Simulation summary

## 4H-silicon carbide, In atom occupying a Si lattice site, 4H polytype, charge 0, spin 1/2, on the hexagonal site of Si, about C1 symmetry
DD-PBE0 on HSE06 geometries results
net spin on all the C atoms: 0.91 electrons
net spin on all the In atoms: 0.04 electrons
net spin on all the Si atoms: 0.05 electrons